Relaxed structures from a DFT study of these cases:
- MoF6 adsorbed on amorphous InGaZnO4 with 6.9 OH per nm²
- the reaction MoF6 → MoF5* + F* (with one of the surface's O pulled off it and onto the Mo) on amorphous InGaZnO4 with 6.9 OH per nm²
- the reaction O-H* + MoF6 → O-MoF5* + HF (with that O pulled off the surface in the product's settled form) on amorphous InGaZnO4 with 6.9 OH per nm²

They can include metastable forms and reference structures, such as a clean host or a free molecule. Learned potentials proposed many of the starting structures, and made any amorphous part.

A slab (F6Ga12H14In12MoO55Zn12), relaxed in r2SCAN+rVV10 with the first 49 atoms held:
112
Lattice="10.829 0 0 0.3179 10.7511 0 0 0 30" pbc="T T F"
H 6.159 1.301 6.038
H 9.985 6.903 6
O 6.706 1.677 6.732
H 1.832 8.44 6.737
O 10.09 6.826 6.95
O 8.868 9.608 7.05
H 6.772 5.285 7.134
O 2.513 8.651 7.381
H 3.297 10.146 7.561
Zn 3.717 7.121 7.902
Zn 6.086 3.032 8.03
O 6.423 4.947 7.963
O 2.601 5.678 8.016
In 7.698 0.346 8.124
Zn 0.766 6.134 8.088
Ga 9.493 8.29 8.071
O 3.888 10.652 8.162
O 5.386 7.717 8.442
O 4.489 2.702 9.114
O 0.259 7.92 9.051
O 1.716 3.176 9.243
Zn 1.709 9.127 9.236
Ga 4.83 9.322 9.173
O 7.258 2.042 9.269
In 2.622 1.39 9.402
H 9.552 5.044 9.396
O 10.501 5.272 9.447
O 8.415 7.617 9.45
O 6.345 10.305 9.376
In 3.377 4.463 9.578
In 6.727 6.307 9.645
O 9.246 10.39 9.787
O 0.994 0.127 9.881
O 3.435 8.628 10.243
In 5.629 1.426 10.6
O 8.09 4.944 10.619
O 4.987 5.459 10.582
Ga 10.218 0.599 10.681
O 9.913 2.411 10.734
Zn 8.079 2.971 10.749
In 10.23 7.105 10.838
In 7.68 9.351 10.783
In 0.573 3.853 10.89
O 3.678 0.929 11.12
O 2.184 5.177 11.183
Zn 4.381 7.154 11.381
O 6.286 7.765 11.385
O 6.467 2.804 11.964
Zn 2.419 8.978 11.968
O 0.565 8.505 11.902
O 6.582 0.088 11.973
O 1.53 2.348 12.223
O 10.394 5.513 12.194
Zn 5.669 4.593 12.283
Ga 8.67 4.969 12.438
O 8.778 8.323 12.378
O 9.987 0.333 12.534
Ga 2.914 1.223 12.84
O 3.272 7.336 12.867
Ga 10.254 9.316 13.107
O 8.89 3.283 13.203
In 2.276 5.45 13.248
O 7.151 5.701 13.183
Ga 7.158 7.546 13.162
O 2.965 10.174 13.332
In 10.724 2.157 13.53
In 6.517 1.331 13.563
O 4.233 4.641 13.641
O 4.414 1.718 13.873
Zn 4.033 8.602 14.129
O 5.897 8.618 14.126
O 0.988 4.105 14.499
O 1.138 6.671 14.592
O 1.461 1.327 14.732
Ga 4.74 3.316 14.767
O 10.704 9.648 14.88
O 7.413 0.125 15.006
O 6.578 2.99 15.012
Ga 8.373 3.414 15.012
H 1.726 7.336 15.046
O 8.169 7.831 14.995
Zn 1.853 10.203 15.053
O 9.123 5.029 15.411
Ga 7.07 9.249 15.362
O 9.655 2.166 15.508
O 2.722 8.453 15.55
Ga 10.981 5.471 15.635
Zn 9.211 0.354 15.735
In 1.614 2.81 16.098
O 3.695 3.334 16.312
Ga 8.469 6.536 16.277
O 3.245 0.163 16.52
H 2.982 8.415 16.482
Zn 10.682 8.655 16.588
O 10.235 6.867 16.806
H 4.096 2.985 17.12
O 0.906 4.5 17.104
O 7.129 6.047 17.347
O 6.891 9.226 17.286
F 1.304 9.956 17.269
O 9.329 9.973 17.382
H 7.811 9.59 17.557
F 1.491 1.538 17.787
H 6.696 6.783 17.786
H 6.167 9.682 17.787
H 0.512 4.582 17.976
Mo 2.875 0.019 18.172
F 3.273 8.876 18.217
H 9.742 10.37 18.158
F 5.003 10.325 18.714
F 3.637 1.62 18.789
F 2.049 10.64 19.653

A slab (F6Ga12H14In12MoO55Zn12), relaxed in r2SCAN+rVV10 with the first 49 atoms held:
112
Lattice="10.829 0 0 0.3179 10.7511 0 0 0 30" pbc="T T F"
H 6.159 1.301 6.038
H 9.985 6.903 6
O 6.706 1.677 6.732
H 1.832 8.44 6.737
O 10.09 6.826 6.95
O 8.868 9.608 7.05
H 6.772 5.285 7.134
O 2.513 8.651 7.381
H 3.297 10.146 7.561
Zn 3.717 7.121 7.902
Zn 6.086 3.032 8.03
O 6.423 4.947 7.963
O 2.601 5.678 8.016
In 7.698 0.346 8.124
Zn 0.766 6.134 8.088
Ga 9.493 8.29 8.071
O 3.888 10.652 8.162
O 5.386 7.717 8.442
O 4.489 2.702 9.114
O 0.259 7.92 9.051
O 1.716 3.176 9.243
Zn 1.709 9.127 9.236
Ga 4.83 9.322 9.173
O 7.258 2.042 9.269
In 2.622 1.39 9.402
H 9.552 5.044 9.396
O 10.501 5.272 9.447
O 8.415 7.617 9.45
O 6.345 10.305 9.376
In 3.377 4.463 9.578
In 6.727 6.307 9.645
O 9.246 10.39 9.787
O 0.994 0.127 9.881
O 3.435 8.628 10.243
In 5.629 1.426 10.6
O 8.09 4.944 10.619
O 4.987 5.459 10.582
Ga 10.218 0.599 10.681
O 9.913 2.411 10.734
Zn 8.079 2.971 10.749
In 10.23 7.105 10.838
In 7.68 9.351 10.783
In 0.573 3.853 10.89
O 3.678 0.929 11.12
O 2.184 5.177 11.183
Zn 4.381 7.154 11.381
O 6.286 7.765 11.385
O 6.467 2.804 11.964
Zn 2.419 8.978 11.968
O 0.572 8.495 11.913
O 6.584 0.085 11.966
O 1.542 2.357 12.199
O 10.403 5.528 12.208
Zn 5.674 4.59 12.281
Ga 8.673 4.983 12.432
O 8.79 8.33 12.37
O 10.01 0.345 12.539
Ga 2.908 1.219 12.845
O 3.263 7.319 12.879
O 8.888 3.28 13.143
Ga 10.257 9.336 13.085
O 7.157 5.713 13.185
Ga 7.175 7.559 13.158
In 2.26 5.429 13.266
O 3.002 10.154 13.321
In 10.753 2.198 13.519
In 6.513 1.293 13.573
O 4.227 4.629 13.623
O 4.414 1.681 13.881
Zn 4.075 8.58 14.112
O 5.938 8.618 14.12
O 0.974 4.059 14.526
O 1.546 1.329 14.672
Ga 4.707 3.29 14.747
O 1.183 6.637 14.733
Ga 8.336 3.379 14.939
O 10.751 9.65 14.872
O 7.476 0.082 14.984
O 6.551 2.968 14.991
O 8.237 7.837 15.001
Zn 1.924 10.216 15.048
H 1.809 7.261 15.182
O 9.642 2.168 15.43
O 9.083 4.98 15.357
Ga 7.078 9.223 15.418
O 2.813 8.523 15.599
Zn 9.268 0.352 15.706
Ga 10.949 5.366 15.666
In 1.545 2.646 16.208
Ga 8.378 6.453 16.227
O 3.637 3.245 16.269
Zn 10.599 8.402 16.29
H 3.072 8.594 16.525
O 10.133 6.721 16.844
F 2.722 0.16 16.953
H 3.917 3.75 17.039
F 0.344 0.873 17.14
O 0.858 4.391 17.132
O 6.937 6.06 17.204
O 6.812 9.14 17.244
O 9.275 9.916 17.423
F 1.109 9.287 17.506
H 6.566 6.872 17.569
H 6.104 9.692 17.59
H 8.309 9.676 17.602
H 0.463 4.464 18.005
H 9.741 10.171 18.239
F 1.903 2.078 18.341
Mo 1.59 0.11 18.609
F 2.918 9.338 18.99
O 0.473 10.741 19.471
F 2.617 0.679 20.04

A slab (F6Ga12H14In12MoO55Zn12), relaxed in r2SCAN+rVV10 with the first 49 atoms held:
112
Lattice="10.829 0 0 0.3179 10.7511 0 0 0 30" pbc="T T F"
H 6.159 1.301 6.038
H 9.985 6.903 6
O 6.706 1.677 6.732
H 1.832 8.44 6.737
O 10.09 6.826 6.95
O 8.868 9.608 7.05
H 6.772 5.285 7.134
O 2.513 8.651 7.381
H 3.297 10.146 7.561
Zn 3.717 7.121 7.902
Zn 6.086 3.032 8.03
O 6.423 4.947 7.963
O 2.601 5.678 8.016
In 7.698 0.346 8.124
Zn 0.766 6.134 8.088
Ga 9.493 8.29 8.071
O 3.888 10.652 8.162
O 5.386 7.717 8.442
O 4.489 2.702 9.114
O 0.259 7.92 9.051
O 1.716 3.176 9.243
Zn 1.709 9.127 9.236
Ga 4.83 9.322 9.173
O 7.258 2.042 9.269
In 2.622 1.39 9.402
H 9.552 5.044 9.396
O 10.501 5.272 9.447
O 8.415 7.617 9.45
O 6.345 10.305 9.376
In 3.377 4.463 9.578
In 6.727 6.307 9.645
O 9.246 10.39 9.787
O 0.994 0.127 9.881
O 3.435 8.628 10.243
In 5.629 1.426 10.6
O 8.09 4.944 10.619
O 4.987 5.459 10.582
Ga 10.218 0.599 10.681
O 9.913 2.411 10.734
Zn 8.079 2.971 10.749
In 10.23 7.105 10.838
In 7.68 9.351 10.783
In 0.573 3.853 10.89
O 3.678 0.929 11.12
O 2.184 5.177 11.183
Zn 4.381 7.154 11.381
O 6.286 7.765 11.385
O 6.467 2.804 11.964
Zn 2.419 8.978 11.968
O 0.563 8.503 11.896
O 6.568 0.074 11.963
O 1.552 2.425 12.192
Zn 5.731 4.568 12.244
O 10.42 5.546 12.207
Ga 8.702 4.987 12.435
O 8.765 8.321 12.441
O 9.955 0.323 12.498
Ga 2.926 1.228 12.908
O 3.24 7.279 12.93
Ga 7.123 7.563 13.105
Ga 10.268 9.33 13.102
O 8.99 3.319 13.194
In 2.43 5.334 13.216
O 7.195 5.724 13.181
O 3.011 10.138 13.327
In 10.735 2.061 13.448
In 6.462 1.179 13.638
O 4.369 4.65 13.645
O 4.437 1.782 13.935
O 5.911 8.474 14.132
Zn 4.008 8.623 14.201
O 1.624 1.376 14.514
O 1.191 4.299 14.578
O 10.703 9.655 14.847
Ga 4.914 3.39 14.864
O 6.698 2.814 15.012
Ga 8.448 3.328 14.989
O 7.738 10.643 14.998
H 5.599 5.871 15.092
Zn 1.775 10.306 15.258
O 9.739 2.073 15.426
O 9.047 5.031 15.435
O 0.526 6.995 15.43
O 8.122 7.672 15.41
Ga 6.903 9.119 15.588
Ga 10.877 5.243 15.7
H 1.407 7.355 15.667
Zn 9.157 0.287 15.826
O 2.803 8.679 15.752
O 5.945 5.4 15.863
In 1.662 2.641 16.127
Zn 9.937 8.227 16.121
O 3.709 3.313 16.314
Ga 7.616 6.063 16.272
H 3.355 8.814 16.536
O 5.698 9.232 16.918
O 1.44 0.757 16.999
H 3.903 3.986 16.978
O 0.683 4.224 17.154
O 9.646 9.763 17.275
O 9.829 6.669 17.633
H 5.973 8.705 17.676
F 7.999 4.891 17.773
H 1.094 0.563 17.874
H 10.943 4.156 17.946
F 7.351 7.1 17.905
H 9.113 9.679 18.072
Mo 8.966 6.277 19.098
F 9.816 4.57 19.261
F 8.694 8.057 19.61
F 7.506 5.726 20.097
F 10.24 6.53 20.409

A slab (F6Ga12H14In12MoO55Zn12), relaxed in r2SCAN+rVV10 with the first 49 atoms held:
112
Lattice="10.829 0 0 0.3179 10.7511 0 0 0 30" pbc="T T F"
H 6.159 1.301 6.038
H 9.985 6.903 6
O 6.706 1.677 6.732
H 1.832 8.44 6.737
O 10.09 6.826 6.95
O 8.868 9.608 7.05
H 6.772 5.285 7.134
O 2.513 8.651 7.381
H 3.297 10.146 7.561
Zn 3.717 7.121 7.902
Zn 6.086 3.032 8.03
O 6.423 4.947 7.963
O 2.601 5.678 8.016
In 7.698 0.346 8.124
Zn 0.766 6.134 8.088
Ga 9.493 8.29 8.071
O 3.888 10.652 8.162
O 5.386 7.717 8.442
O 4.489 2.702 9.114
O 0.259 7.92 9.051
O 1.716 3.176 9.243
Zn 1.709 9.127 9.236
Ga 4.83 9.322 9.173
O 7.258 2.042 9.269
In 2.622 1.39 9.402
H 9.552 5.044 9.396
O 10.501 5.272 9.447
O 8.415 7.617 9.45
O 6.345 10.305 9.376
In 3.377 4.463 9.578
In 6.727 6.307 9.645
O 9.246 10.39 9.787
O 0.994 0.127 9.881
O 3.435 8.628 10.243
In 5.629 1.426 10.6
O 8.09 4.944 10.619
O 4.987 5.459 10.582
Ga 10.218 0.599 10.681
O 9.913 2.411 10.734
Zn 8.079 2.971 10.749
In 10.23 7.105 10.838
In 7.68 9.351 10.783
In 0.573 3.853 10.89
O 3.678 0.929 11.12
O 2.184 5.177 11.183
Zn 4.381 7.154 11.381
O 6.286 7.765 11.385
O 6.467 2.804 11.964
Zn 2.419 8.978 11.968
O 0.563 8.498 11.901
O 6.584 0.083 11.96
O 1.553 2.424 12.188
Zn 5.728 4.57 12.248
O 10.422 5.545 12.21
Ga 8.701 4.989 12.434
O 8.759 8.313 12.445
O 9.95 0.316 12.496
Ga 2.937 1.235 12.912
O 3.238 7.286 12.927
Ga 7.106 7.552 13.112
Ga 10.261 9.323 13.102
O 8.998 3.318 13.191
In 2.423 5.345 13.21
O 7.199 5.715 13.199
O 3.01 10.14 13.331
In 10.735 2.051 13.433
In 6.446 1.182 13.638
O 4.325 4.6 13.595
O 4.442 1.789 13.945
O 5.921 8.539 14.102
Zn 4.017 8.61 14.201
O 1.618 1.378 14.506
O 1.212 4.309 14.597
O 10.705 9.655 14.846
Ga 4.93 3.446 14.862
O 6.702 2.825 15.012
Ga 8.457 3.316 14.981
O 7.735 10.664 15.014
Zn 1.791 10.307 15.236
O 9.754 2.075 15.426
O 9.047 5.03 15.421
O 8.116 7.677 15.41
O 0.514 6.998 15.463
Ga 6.9 9.13 15.576
Ga 10.879 5.242 15.702
H 1.401 7.355 15.682
Zn 9.162 0.29 15.815
O 2.806 8.676 15.751
O 5.956 5.328 15.899
In 1.659 2.65 16.114
Zn 9.931 8.243 16.13
Ga 7.63 6.049 16.234
O 3.717 3.335 16.33
H 3.351 8.822 16.538
H 5.401 5.583 16.646
O 5.71 9.23 16.924
O 1.519 0.767 17.014
H 4.148 3.042 17.141
O 0.646 4.21 17.155
O 9.667 9.788 17.285
O 9.778 6.723 17.659
H 6.011 8.717 17.682
H 1.061 0.584 17.84
F 8.064 4.87 17.783
H 10.911 4.149 17.95
F 7.251 7.028 17.868
H 9.113 9.708 18.068
Mo 8.913 6.279 19.105
F 9.846 4.62 19.309
F 8.535 8.049 19.592
F 7.448 5.683 20.076
F 10.137 6.603 20.449

A slab (F6Ga12H14In12MoO55Zn12), relaxed in r2SCAN+rVV10 with the first 49 atoms held:
112
Lattice="10.829 0 0 0.3179 10.7511 0 0 0 30" pbc="T T F"
H 6.159 1.301 6.038
H 9.985 6.903 6
O 6.706 1.677 6.732
H 1.832 8.44 6.737
O 10.09 6.826 6.95
O 8.868 9.608 7.05
H 6.772 5.285 7.134
O 2.513 8.651 7.381
H 3.297 10.146 7.561
Zn 3.717 7.121 7.902
Zn 6.086 3.032 8.03
O 6.423 4.947 7.963
O 2.601 5.678 8.016
In 7.698 0.346 8.124
Zn 0.766 6.134 8.088
Ga 9.493 8.29 8.071
O 3.888 10.652 8.162
O 5.386 7.717 8.442
O 4.489 2.702 9.114
O 0.259 7.92 9.051
O 1.716 3.176 9.243
Zn 1.709 9.127 9.236
Ga 4.83 9.322 9.173
O 7.258 2.042 9.269
In 2.622 1.39 9.402
H 9.552 5.044 9.396
O 10.501 5.272 9.447
O 8.415 7.617 9.45
O 6.345 10.305 9.376
In 3.377 4.463 9.578
In 6.727 6.307 9.645
O 9.246 10.39 9.787
O 0.994 0.127 9.881
O 3.435 8.628 10.243
In 5.629 1.426 10.6
O 8.09 4.944 10.619
O 4.987 5.459 10.582
Ga 10.218 0.599 10.681
O 9.913 2.411 10.734
Zn 8.079 2.971 10.749
In 10.23 7.105 10.838
In 7.68 9.351 10.783
In 0.573 3.853 10.89
O 3.678 0.929 11.12
O 2.184 5.177 11.183
Zn 4.381 7.154 11.381
O 6.286 7.765 11.385
O 6.467 2.804 11.964
Zn 2.419 8.978 11.968
O 0.563 8.515 11.88
O 6.564 0.071 11.972
O 1.541 2.351 12.212
O 10.415 5.54 12.21
Zn 5.684 4.585 12.268
Ga 8.69 4.98 12.432
O 8.767 8.317 12.393
O 9.982 0.365 12.522
Ga 2.909 1.208 12.86
O 3.271 7.33 12.887
Ga 10.236 9.357 13.033
Ga 7.147 7.538 13.117
O 8.919 3.3 13.163
O 7.182 5.707 13.202
In 2.267 5.441 13.278
O 3.018 10.139 13.328
In 6.51 1.271 13.589
In 10.772 2.187 13.553
O 4.241 4.638 13.598
O 4.417 1.696 13.888
Zn 4.097 8.579 14.139
O 5.981 8.496 14.2
O 1.036 4.058 14.558
O 1.543 1.296 14.69
Ga 4.745 3.32 14.732
O 1.211 6.647 14.789
O 10.716 9.642 14.795
O 7.435 0.022 14.99
O 6.577 2.952 14.989
Ga 8.365 3.367 14.96
Zn 1.879 10.181 15.063
H 1.846 7.252 15.249
O 8.374 7.833 15.199
O 9.627 2.099 15.408
O 9.146 4.927 15.465
Ga 7.104 9.149 15.497
Zn 9.223 0.31 15.707
O 2.885 8.574 15.652
Ga 0.202 5.33 15.761
Zn 10.398 8.298 16.045
In 1.701 2.645 16.21
O 3.727 3.44 16.278
Ga 8.44 6.376 16.375
H 3.115 8.683 16.586
O 10.225 6.693 16.923
H 4.187 3.179 17.083
F 1.132 10.011 17.05
F 2.782 0.962 17.214
O 1.004 4.362 17.188
O 6.993 5.959 17.318
O 6.827 9.108 17.312
O 9.335 9.892 17.401
F 0.421 1.554 17.601
H 6.585 6.756 17.678
H 6.091 9.624 17.656
H 8.39 9.676 17.655
H 0.565 4.328 18.044
H 9.887 10.108 18.185
F 3.013 9.476 18.36
Mo 1.57 0.221 18.727
O 0.395 10.501 19.346
F 1.933 1.957 19.35
F 2.754 10.66 20.339

A slab (F6Ga12H14In12MoO55Zn12), relaxed in r2SCAN+rVV10 with the first 49 atoms held:
112
Lattice="10.829 0 0 0.3179 10.7511 0 0 0 30" pbc="T T F"
H 6.159 1.301 6.038
H 9.985 6.903 6
O 6.706 1.677 6.732
H 1.832 8.44 6.737
O 10.09 6.826 6.95
O 8.868 9.608 7.05
H 6.772 5.285 7.134
O 2.513 8.651 7.381
H 3.297 10.146 7.561
Zn 3.717 7.121 7.902
Zn 6.086 3.032 8.03
O 6.423 4.947 7.963
O 2.601 5.678 8.016
In 7.698 0.346 8.124
Zn 0.766 6.134 8.088
Ga 9.493 8.29 8.071
O 3.888 10.652 8.162
O 5.386 7.717 8.442
O 4.489 2.702 9.114
O 0.259 7.92 9.051
O 1.716 3.176 9.243
Zn 1.709 9.127 9.236
Ga 4.83 9.322 9.173
O 7.258 2.042 9.269
In 2.622 1.39 9.402
H 9.552 5.044 9.396
O 10.501 5.272 9.447
O 8.415 7.617 9.45
O 6.345 10.305 9.376
In 3.377 4.463 9.578
In 6.727 6.307 9.645
O 9.246 10.39 9.787
O 0.994 0.127 9.881
O 3.435 8.628 10.243
In 5.629 1.426 10.6
O 8.09 4.944 10.619
O 4.987 5.459 10.582
Ga 10.218 0.599 10.681
O 9.913 2.411 10.734
Zn 8.079 2.971 10.749
In 10.23 7.105 10.838
In 7.68 9.351 10.783
In 0.573 3.853 10.89
O 3.678 0.929 11.12
O 2.184 5.177 11.183
Zn 4.381 7.154 11.381
O 6.286 7.765 11.385
O 6.467 2.804 11.964
Zn 2.419 8.978 11.968
O 0.572 8.493 11.91
O 6.581 0.088 11.965
O 1.538 2.363 12.233
O 10.412 5.53 12.211
Zn 5.687 4.595 12.272
Ga 8.682 4.981 12.432
O 8.786 8.318 12.357
O 10.005 0.344 12.535
Ga 2.912 1.226 12.838
O 3.263 7.333 12.881
Ga 10.239 9.33 13.068
O 8.901 3.292 13.167
O 7.167 5.706 13.188
Ga 7.177 7.553 13.167
In 2.271 5.437 13.271
O 2.974 10.17 13.317
In 6.496 1.299 13.574
In 10.749 2.189 13.552
O 4.234 4.638 13.602
O 4.399 1.702 13.892
Zn 4.071 8.603 14.105
O 5.929 8.609 14.11
O 1.01 4.07 14.554
O 1.485 1.299 14.739
Ga 4.723 3.326 14.744
O 1.271 6.638 14.795
O 10.699 9.633 14.848
O 7.406 0.066 14.983
O 6.559 2.975 14.994
Ga 8.349 3.394 14.966
O 8.217 7.827 14.993
Zn 1.85 10.186 15.008
H 1.886 7.245 15.263
O 9.618 2.136 15.441
O 9.135 4.974 15.413
Ga 7.043 9.195 15.439
Zn 9.19 0.336 15.658
Ga 0.176 5.38 15.721
O 2.908 8.643 15.665
In 1.625 2.685 16.216
Ga 8.421 6.47 16.239
O 3.679 3.423 16.282
Zn 10.625 8.493 16.391
H 3.254 8.773 16.558
O 10.181 6.776 16.842
H 4.136 3.142 17.083
O 0.918 4.405 17.188
O 7.007 6.046 17.236
F 2.703 0.996 17.268
O 6.821 9.127 17.261
O 1.151 9.75 17.275
O 9.295 9.974 17.415
H 6.613 6.841 17.614
H 6.073 9.61 17.631
H 8.339 9.727 17.61
F 0.478 1.528 17.665
H 0.427 4.377 18.016
H 9.766 10.315 18.224
F 3.509 9.787 18.368
Mo 1.844 10.711 18.566
F 10.552 0.026 19.308
F 2.013 1.389 19.673
F 1.897 9.567 20.009

A slab (Ga12H14In12O55Zn12), relaxed in r2SCAN+rVV10 with the first 49 atoms held:
105
Lattice="10.829 0 0 0.3179 10.7511 0 0 0 30" pbc="T T F"
H 6.159 1.301 6.038
H 9.985 6.903 6
O 6.706 1.677 6.732
H 1.832 8.44 6.737
O 10.09 6.826 6.95
O 8.868 9.608 7.05
H 6.772 5.285 7.134
O 2.513 8.651 7.381
H 3.297 10.146 7.561
Zn 3.717 7.121 7.902
Zn 6.086 3.032 8.03
O 6.423 4.947 7.963
O 2.601 5.678 8.016
In 7.698 0.346 8.124
Zn 0.766 6.134 8.088
Ga 9.493 8.29 8.071
O 3.888 10.652 8.162
O 5.386 7.717 8.442
O 4.489 2.702 9.114
O 0.259 7.92 9.051
O 1.716 3.176 9.243
Zn 1.709 9.127 9.236
Ga 4.83 9.322 9.173
O 7.258 2.042 9.269
In 2.622 1.39 9.402
H 9.552 5.044 9.396
O 10.501 5.272 9.447
O 8.415 7.617 9.45
O 6.345 10.305 9.376
In 3.377 4.463 9.578
In 6.727 6.307 9.645
O 9.246 10.39 9.787
O 0.994 0.127 9.881
O 3.435 8.628 10.243
In 5.629 1.426 10.6
O 8.09 4.944 10.619
O 4.987 5.459 10.582
Ga 10.218 0.599 10.681
O 9.913 2.411 10.734
Zn 8.079 2.971 10.749
In 10.23 7.105 10.838
In 7.68 9.351 10.783
In 0.573 3.853 10.89
O 3.678 0.929 11.12
O 2.184 5.177 11.183
Zn 4.381 7.154 11.381
O 6.286 7.765 11.385
O 6.467 2.804 11.964
Zn 2.419 8.978 11.968
O 0.583 8.493 11.838
O 6.643 0.122 11.964
O 1.547 2.347 12.249
O 10.389 5.53 12.211
Zn 5.694 4.594 12.275
O 8.775 8.286 12.335
Ga 8.659 4.993 12.434
O 9.968 0.322 12.515
Ga 2.924 1.18 12.855
O 3.318 7.374 12.915
Ga 10.245 9.279 13.029
O 8.873 3.293 13.196
O 7.144 5.718 13.187
Ga 7.132 7.578 13.173
In 2.349 5.481 13.264
O 2.868 10.181 13.343
In 10.693 2.123 13.45
In 6.613 1.309 13.587
O 4.258 4.59 13.627
O 4.456 1.626 13.905
O 5.928 8.802 14.005
Zn 4.046 8.773 14.127
O 0.896 4.203 14.428
O 1.53 1.303 14.746
Ga 4.732 3.244 14.744
O 10.668 9.402 14.756
O 6.593 2.973 15.03
Ga 8.399 3.415 15.011
O 1.638 6.51 15.013
O 8.054 7.808 14.992
O 7.601 0.145 15.074
H 1.993 7.366 15.331
Zn 1.606 10.226 15.32
Ga 7.055 9.313 15.374
O 9.759 2.206 15.465
O 9.118 5.015 15.504
Ga 0.177 5.539 15.662
Zn 9.456 0.298 15.761
O 2.925 8.805 15.753
In 1.404 2.85 15.963
O 3.561 3.271 16.242
Ga 8.438 6.56 16.278
H 3.341 8.788 16.618
O 10.232 6.897 16.744
Zn 10.596 8.711 16.739
H 3.691 4.044 16.805
O 0.361 10.471 16.994
O 6.352 9.235 17.083
O 0.838 4.413 17.185
H 5.919 10.06 17.324
O 7.146 6.242 17.473
H 6.612 7.032 17.613
H 0.165 4.297 17.865
H 7.869 9.26 17.874
O 8.842 9.192 18.051
H 9.147 10.041 18.393

A slab (Ga12H14In12O55Zn12), relaxed in r2SCAN+rVV10 with the first 49 atoms held:
105
Lattice="10.829 0 0 0.3179 10.7511 0 0 0 30" pbc="T T F"
H 6.159 1.301 6.038
H 9.985 6.903 6
O 6.706 1.677 6.732
H 1.832 8.44 6.737
O 10.09 6.826 6.95
O 8.868 9.608 7.05
H 6.772 5.285 7.134
O 2.513 8.651 7.381
H 3.297 10.146 7.561
Zn 3.717 7.121 7.902
Zn 6.086 3.032 8.03
O 6.423 4.947 7.963
O 2.601 5.678 8.016
In 7.698 0.346 8.124
Zn 0.766 6.134 8.088
Ga 9.493 8.29 8.071
O 3.888 10.652 8.162
O 5.386 7.717 8.442
O 4.489 2.702 9.114
O 0.259 7.92 9.051
O 1.716 3.176 9.243
Zn 1.709 9.127 9.236
Ga 4.83 9.322 9.173
O 7.258 2.042 9.269
In 2.622 1.39 9.402
H 9.552 5.044 9.396
O 10.501 5.272 9.447
O 8.415 7.617 9.45
O 6.345 10.305 9.376
In 3.377 4.463 9.578
In 6.727 6.307 9.645
O 9.246 10.39 9.787
O 0.994 0.127 9.881
O 3.435 8.628 10.243
In 5.629 1.426 10.6
O 8.09 4.944 10.619
O 4.987 5.459 10.582
Ga 10.218 0.599 10.681
O 9.913 2.411 10.734
Zn 8.079 2.971 10.749
In 10.23 7.105 10.838
In 7.68 9.351 10.783
In 0.573 3.853 10.89
O 3.678 0.929 11.12
O 2.184 5.177 11.183
Zn 4.381 7.154 11.381
O 6.286 7.765 11.385
O 6.467 2.804 11.964
Zn 2.419 8.978 11.968
O 0.606 8.433 11.926
O 6.543 0.12 12.046
O 1.488 2.38 12.17
Zn 5.785 4.577 12.211
O 10.447 5.531 12.198
O 8.816 8.289 12.281
Ga 8.732 4.991 12.412
O 9.955 0.235 12.492
Ga 2.843 1.19 12.836
O 3.254 7.334 12.909
Ga 7.175 7.548 13.129
Ga 10.276 9.234 13.116
O 9.027 3.35 13.21
In 2.584 5.393 13.168
O 7.233 5.678 13.205
O 2.991 10.122 13.338
In 10.659 1.988 13.433
In 6.194 1.334 13.714
O 4.561 4.872 13.701
O 4.147 1.852 14.027
O 5.877 8.567 14.054
Zn 4.017 8.624 14.195
O 1.441 1.298 14.493
O 1.596 4.338 14.585
O 8.206 7.771 14.797
O 10.738 9.496 14.877
O 6.731 3.07 15.037
Ga 8.532 3.339 15.005
O 7.258 0.057 15.133
Ga 5.491 4.42 15.175
Zn 1.876 10.265 15.195
O 9.666 1.987 15.413
Ga 6.984 9.106 15.431
In 2.631 2.546 15.617
O 9.343 4.904 15.646
Zn 9.134 0.182 15.745
O 2.823 8.593 15.761
Ga 0.407 4.94 15.865
H 1.622 7.097 15.987
Ga 8.277 6.409 16.075
O 6.469 5.717 16.174
O 0.739 6.727 16.188
O 4.141 3.886 16.387
H 6 6.529 16.471
Zn 10.289 8.299 16.522
H 3.318 8.794 16.565
O 2.731 0.73 16.707
H 0.228 2.832 16.897
O 0.938 3.496 16.943
O 6.264 8.432 16.966
H 4.471 3.643 17.258
O 8.945 7.311 17.438
O 10.163 10.102 17.353
H 2.436 0.751 17.622
H 6.998 8.27 17.585
H 9.618 10.054 18.144
